compound; space group; case; method; remark; result; observed
Ca1 Cu4 P2; R-3m; -; HSE06; without LO-TO splitting; highest phonon wavenumber at q = 0 (without LO–TO splitting) 286 cm⁻¹; -
CaF2-type NiSi2; -; (110) in-plane biaxial strain of -0.75%; PBEsol; -; room-temperature resistivity 10.9 μΩ·cm; unstrained NiSi2 (Fm-3m): resistivity 50 μΩ cm (approximate value, silicide formed at 750 C)
In1 N6 Sc3 Y2; Pmmm; -; PBEsol; -; formation energy per atom -1.58 eV per atom; -
Mg1 S2 Se1 Zn2; I-4m2; -; r²SCAN; -; average volume per atom 21.6 Å³/atom; -
Ir1 Mo1 Pt1 Ta1; Pmmm; -; PBEsol; -; "electronic density of states near the Fermi level (within about 0.2 eV) 0.504 states/eV per atom; mean Fermi speed 6.389 10⁵ m/s; polycrystalline shear modulus in the Voigt-Reuss-Hill approximation 167.9 GPa; polycrystalline Young's modulus (Hill) 425.9 GPa; orientationally averaged unscreened plasma frequency 6.363 eV; direction-averaged resistivity scaling figure of merit (ρ0λ) 8.819 10⁻¹⁶ Ω m²"; -
Hf3 Nb1 Ni2; Fmm2; -; PBEsol; -; formation energy per atom -0.32 eV per atom; -
Hf1 Mg1 O6 Sc2; R-3; -; MACE-MPA-0 (machine-learned potential); -; frequency of the lowest Γ-point optical mode (negative values denote imaginary frequencies) 132.8 cm⁻¹; -
TaNb2WP4; Pmm2; -; PBEsol; -; "frequency of the lowest Γ-point optical mode (negative values denote imaginary frequencies) 81.26 cm⁻¹; dimensionless electron–phonon coupling λel-ph 0.317; electronic mean free path ℓ at 300 K 6.144 nm"; -